Simulation summary

Calculations on a Hf3Ta electrode on ZrO2 with r2SCAN with HSE06 band edges (remark: a learned potential made the glass; doubtful) yield a hole barrier of 4.226 eV. With r2SCAN+rVV10, we obtain for Fm-3m ZrN(100) on Cmce Ta3I7(001) a shortest distance across of 3.02 Å and an interface dipole of -2.65 eV. Calculations on Zn(10-10)/1L MoSe2 with r2SCAN+rVV10 yield a change of vacuum level on adding the sheet of 0.122 eV. With r2SCAN+rVV10, we obtain for the CrCl3(0001)/GaS(0001) interface a work of separation of 0.23 J/m², a shortest distance across of 3.71 Å and an interface dipole of -0.04 eV.